{"formula": "zinc-blende GaAs", "sg": "F-43m", "case": "-2% biaxial strain in the (110) plane", "xc": "PBE+D3", "energy difference ΔE with respect to the unstrained lattice [meV per atom]": 8.608, "average in-plane stress (tensile positive) [GPa]": -2.927}
{"formula": "orthorhombic titanium silicide (TiSi)", "sg": "Cmmm", "case": "uniaxial strain ∥ [001]: -3.6%", "xc": "DFT-PBEsol", "DOS near EF (about ±0.2 eV) [states/eV per atom]": 0.602, "mean carrier speed at the Fermi energy [10⁵ m/s]": 4.424, "axial stress under uniaxial loading (tensile positive) [GPa]": -6.411}
{"formula": "monoclinic MoS2Se2W", "sg": "Cm", "case": "+0.75% equibiaxial strain in (100)", "xc": "r2SCAN+D3(BJ)", "atomic volume [Å3/atom]": 19}
{"formula": "hexagonal Co-Ag-Au compound Co2AgAu", "sg": "P-6m2", "case": "+2.25% axial strain along [1-100] at fixed cross-section", "xc": "MACE-MPA-0 (machine-learned potential)", "energy difference ΔE with respect to the unstrained lattice [meV per atom]": 5.084, "axial stress under uniaxial loading (tensile positive) [GPa]": 4.681}
{"formula": "aluminum nitride (AlN)", "case": "free-standing 2D crystal", "xc": "DFT-r2SCAN", "mean NN distance [angstrom]": 1.792, "thickness excluding van der Waals radii [angstrom]": 0.000, "a-axis length [angstrom]": 3.104, "Al-site bond length averaged over the 3 nearest neighbours [angstrom]": 1.792}
{"formula": "Rh", "case": "external pressure of 2.5 GPa", "experimental value": "Rh (fcc, Fm-3m) at ambient pressure: melting point 2239 K", "xc": "DFT-PBEsol", "DOS near EF (about ±0.2 eV) [states/eV per atom]": 1.240, "mean carrier speed at the Fermi energy [10⁵ m/s]": 6.322, "melting point [K]": 2292}
{"formula": "orthorhombic potassium titanium hafnium oxide (KTiHf2O6)", "sg": "Amm2", "xc": "DFT-r2SCAN", "ΔHf [eV/atom]": -3.2}
{"formula": "In3AuSn", "sg": "Cm", "case": "-3% uniaxial strain along [010]", "xc": "MACE-MPA-0 (machine-learned potential)", "remark": "doubtful: it relaxed to a cell whose proportions differ from the given one's by over 8%", "energy difference ΔE with respect to the unstrained lattice [meV per atom]": 0.692, "axial stress under uniaxial loading (tensile positive) [GPa]": -0.269}
{"formula": "rhombohedral Mn-Fe-Co-Ni compound MnFeCo3Ni3", "sg": "R-3m", "case": "-0.8% equibiaxial strain in (0001)", "xc": "DFT-r2SCAN", "DOS near EF (about ±0.2 eV) [states/eV per atom]": 0.633, "DOS spin polarization near EF [%]": -56.01, "largest local spin magnetic moment μ_spin [Bohr magnetons]": 3.310}
{"formula": "cubic cobalt iron oxide (CoFe2O4)", "sg": "Fd-3m", "case": "external pressure of 20 GPa", "experimental value": "CoFe2O4 (spinel, Fd-3m) at ambient pressure: a = 8.38 Å (298 K), density 5.29 g/cm³ (X-ray density)", "xc": "DFT-PBEsol", "a-axis length [angstrom]": 7.859, "D_calc [g/cm3]": 6.420, "mean NN distance [angstrom]": 1.850, "shortest O–neighbor distance in the first coordination shell [angstrom]": 1.834, "longest O–X distance (X = first-shell neighbor) [angstrom]": 1.892, "ΔV/V0 [%]": -6.812}
{"formula": "orthorhombic Al4As2NP", "sg": "Pmm2", "xc": "PBE+D3(BJ)", "D_calc [g/cm3]": 3.153, "mean NN distance [angstrom]": 2.123, "a-axis length [angstrom]": 3.717, "unit cell dimension b [angstrom]": 6.212, "c lattice constant [angstrom]": 6.904, "d_avg (Al site to first-shell neighbours) [angstrom]": 2.136}
{"formula": "monoclinic tantalum vanadium carbide (Ta3VC4)", "sg": "P2_1/m", "case": "-1% equibiaxial strain in (001)", "xc": "DFT-PBEsol", "a-axis length [angstrom]": 5.305, "unit cell dimension b [angstrom]": 3.067, "c lattice constant [angstrom]": 10.31, "D_calc [g/cm3]": 12.88, "mean NN distance [angstrom]": 2.154, "shortest C–neighbor distance in the first coordination shell [angstrom]": 2.095}
{"formula": "orthorhombic Fe-Pt-Ni compound FePtNi", "sg": "Imm2", "xc": "WC", "DOS near EF (about ±0.2 eV) [states/eV per atom]": 0.815, "mean carrier speed at the Fermi energy [10⁵ m/s]": 3.480, "DOS spin polarization near EF [%]": -43.50, "largest local spin magnetic moment μ_spin [Bohr magnetons]": 2.882}
{"formula": "monoclinic magnesium tin oxide (MgSn5O6)", "sg": "Cm", "xc": "PBE+D3(BJ)", "effective mass of electrons [m₀]": 0.31}
{"formula": "trigonal gallium aluminum nitride (Ga3AlN4)", "sg": "P3m1", "xc": "PET-OMat-S (machine-learned potential)", "ΔHf [eV/atom]": -0.8}
{"formula": "2H-Te2W", "sg": "P6_3/mmc", "xc": "GW (G0W0@LDA)", "calculated min. direct gap [eV]": 1.368}